{"compound": "ScHfAu4(0 1 0) surface", "space_group": "C2/m, no. 12", "system": "t_film = 5.3 Å", "method": "optB88-vdW", "theoretical bandgap energy [eV]": 0.00}
{"compound": "VCo3Ga2(1 0 1) surface", "space_group": "P4/mmm, no. 123", "system": "t_film = 10.4 Å", "method": "HSE06", "theoretical bandgap energy [eV]": 0.00}